{"formula": "Rb2WI2Cl4", "sg": "I4/mmm", "xc": "r2SCAN+U+rVV10", "distance to the next valence band of its spin [eV]": 0.00}